| Crystal | Symmetry | Case | Theory | Remark | Result |
|---|---|---|---|---|---|
| gaseous Co(CO)4 | - | name: tetracarbonylcobalt | ωB97M-V//ωB97X-D3(BJ) | - | cobalt 3d content of the orbital containing the added electron in the relaxed negative ion 57 %; carbon 2p content of the orbital containing the added electron in the relaxed negative ion 21 %; oxygen 2p content of the orbital containing the added electron in the relaxed negative ion 13 %; carbon 2s content of the orbital containing the added electron in the relaxed negative ion 5 %; r.m.s. radius of the attached electron's orbital in the geometry-optimised anion 1.5 angstrom |
| clean Ru(0001) surface | - | inhibitor layer of butyl(dimethylamino)dimethylsilane (bound by SiMe2(nBu)(NMe2) → SiC8H20N* + ½ H2), 1.57 nm² supercell, coverage of 0.6 molecules/nm² | r²SCAN+rVV10 | - | work function 4.05 eV |
| C<sub>4</sub>H<sub>6</sub>O<sub>4</sub> in an aqueous medium | - | singlet, protonated at carboxyl O ×2; ligand, in any protonation state: succinate | B3LYP-D4/C-PCM with no outer waters | - | largest harmonic wavenumber 3697 cm^-1 |
| (100)-oriented β-ZrF<sub>4</sub> surface | - | reaction Zr(NH2)2* + F* + NH3(g) → Zr(NH2)3* + HF(g) at a top Zr atom (originally bonded to 6 F), 1.54 nm² surface cell | RPBE//r²SCAN+rVV10 | not checked against measurements; a state may be metastable | ligand uptake energy (negative = exothermic) 1.15 eV |
| Ga dangling bond (backed by three As) with Si in place of the Ga near the interface of Al2O3 on In0.5Ga0.5As(110) | - | 0.8 Å deep in In<sub>0.5</sub>Ga<sub>0.5</sub>As from interface 2, the bottom (110) face of In<sub>0.5</sub>Ga<sub>0.5</sub>As in contact with Al<sub>2</sub>O<sub>3</sub> | HSE06 | one site in one model; a hybrid's energy for a metal is a doubtful reference; not checked against measurements | passivation reaction energy (negative if exothermic) exchanging atoms with Si and α-Ga (Fermi level at mid-gap of In0.5Ga0.5As) 1.33 eV |
| clean Cu(111) surface | - | reaction Hf(OiPr)4 → C12H27HfO4* + H* (by C-H scission; Hf(OiPr)4 = tetraisopropoxohafnium) at a full inhibitor layer of butanethiol (bound by BuSH → C4H9S* + ½ H2; 6.1 per nm²), 1.48 nm² periodic slab, gas held at 10 Pa | transition-state theory on rev-vdW-DF2//r²SCAN+rVV10 | not checked against measurements; a surface atom is drawn up, over an unknown barrier; from a constrained structure, not a true saddle; the final products' energy is unknown; with estimated vibrations | log10 of the net turnover frequency in s⁻¹ at 150 °C, neglecting competing reactions -39.7; log10 of the net turnover frequency in s⁻¹ at 250 °C, neglecting competing reactions -32.9; log10 of the net turnover frequency in s⁻¹ at 350 °C, neglecting competing reactions -28.3 |
| NH<sub>2</sub>/NH-terminated a-Si<sub>3</sub>N<sub>4</sub> (4.3 NH<sub>2</sub> nm⁻², 4.3 NH nm⁻²) | - | etch step (*N)3Si(NH2) + HF(g) + H2O(g) → (*N)3SiF + H2O(g) + NH3(g) (HF replacing NH2, with H2O as the proton's relay), initial d(Si-N) = 1.72, 1.75, 1.77, 1.77 Å at the reacting Si, 1.72 Å bond broken, cell area 1.16 nm² | rev-vdW-DF2//r²SCAN+rVV10 | not checked against measurements; its edge-sharing tetrahedra may be unusually reactive; one patch of a glass that a learned potential made; one site of one small amorphous model; the surface is metastable, as it has a lower form | E(separated products) − E(separated reactants) -0.98 eV; ΔE<sub>rxn</sub> from isolated reactants to adsorbed products (before desorption) -1.89 eV; energy required to desorb both gaseous products 0.91 eV |
| nitrogen substituting for oxygen in amorphous indium zinc oxide with In:Zn = 2:1 | - | at the oxygen position bound to indium at 2.09, 2.22 and 2.25 Å and to zinc at 2.47 Å before defect formation | r2SCAN | a learned potential made the glass; not checked against measurements, and a related check on crystals missed; a single hole may be bound too weakly; one site in one model | (+/0) charge transition level below the CBM -0.95 eV; (+/0) charge transition level above the VBM 1.84 eV |
| reaction Ta((CH3)3CN)(N(CH3)2)N* → Ta((CH3)3CN)(N(CH3)2)* + N* on N-terminated ε-TaN(10-11) | - | - | r²SCAN+rVV10//rev-vdW-DF2 | the same calculation in rev-vdW-DF2 missed its lab check | intrinsic activation energy of the surface step, from the adsorbed reactant 1.37 eV |
| nitrogen-on-oxygen substitutional defect in InGaZnO<sub>4</sub> (amorphous) | - | at an O site originally bonded to Ga at 1.88 Å, Zn at 2.06 Å, Ga at 2.15 Å, In at 2.18 Å, Fermi level at the conduction band minimum, against ½N2 and ½O2 | DD-PBE0 | a learned potential made the glass; not checked against measurements, and a related check on crystals missed; one site in one model; may include the glass's own relaxation; includes a lasting rearrangement of the glass | formation energy of the defect in the +1 charge state 6.03 eV |
| amorphous indium gallium zinc oxide with an atomic ratio of In:Ga:Zn = 4:2:3 | - | O atom (bonded to 2 In, 1 Ga and 1 Zn; 2.54 Å from the defect) at an O vacancy holding one H (charge -1; as H on metal; the missing O was bonded to 1 In, 1 Ga and 2 Zn; nearest metals Zn at 1.6 Å, In at 2.0 Å, In at 2.2 Å, Zn at 2.3 Å and Ga at 3.0 Å) | r2SCAN | such values missed their lab check; a learned potential made the glass; it may ionize in a larger cell; metals trap two of the electrons, and in HSE06 such forms are almost never as stable as charge +1 | ¹⁷O quadrupolar coupling constant C_Q 2.57 MHz; quadrupolar asymmetry 0.59 |
| reaction CoCl* + H* → Co* + HCl* on Co/Si-terminated CoSi<sub>2</sub>(110) | - | - | RPBE//rev-vdW-DF2 | this method puts whole depositions too far uphill | energy of reaction with all species adsorbed separately 0.37 eV |
| one Al atom on free-standing single-layer trigonal-prismatic (1H) MoS<sub>2</sub> with one top-face S vacancy, at 2% biaxial tensile strain | - | - | HSE06+rVV10 on r²SCAN+rVV10 geometries | not checked against measurements; assumes that the spin changes freely | energy barrier for penetration through the sheet from above, measured from the landing site 2.94 eV; through-layer migration barrier for an atom landing on the lower face, relative to its landing site 2.27 eV |
| 4H-SiC | P63mc | N on C's site next to a vacancy of Si, 4H polytype, charge -1, spin 1, on the hexagonal site of C and the quasi-cubic site of Si, about Cs symmetry, nucleus: N with 3 Si at 1.76 to 1.77 Å, part of the defect, 3.46 Å from the atom with the most spin | PBEsol on HSE06 geometries | - | isotropic ¹⁴N hfcc -0.51 MHz; dipolar hyperfine coupling T of ¹⁴N (A∥ = A<sub>iso</sub> + 2T) -0.02 MHz; e²Qq/h (¹⁴N) -2.47 MHz; integrated spin magnetization in the atom's Voronoi volume 0.004 electrons |
| H interstitial in amorphous In-Ga-Zn-O (In:Ga:Zn = 2:2:1) | - | 168-atom supercell, sample 4 | HSE06 + transition-state theory with r²SCAN prefactors | a learned potential made the glass; the activation energy is too high, to judge by measurements | log10 of the effective defect diffusivity in cm²/s at 100 °C, Fermi level at the conduction band minimum, including trapping at charge -1 -18.6; log10 of the effective defect diffusivity in cm²/s at 200 °C, Fermi level at the conduction band minimum, including trapping at charge -1 -15.1; log10 of the effective defect diffusivity in cm²/s at 300 °C, Fermi level at the conduction band minimum, including trapping at charge -1 -12.9; log10 of the effective defect diffusivity in cm²/s at 400 °C, Fermi level at the conduction band minimum, including trapping at charge -1 -11.4 |
| Ti(NH<sub>2</sub>)(HI)I<sub>3</sub>(ads) → Ti(NH<sub>2</sub>)I<sub>3</sub>(ads) + HI(ads) on mixed-terminated (N/Ti) TiN(100) | - | - | r²SCAN+rVV10//rev-vdW-DF2 | this method puts whole depositions too far uphill; a pose with a barely broken bond is lower | energy of reaction with all species adsorbed separately -1.23 eV |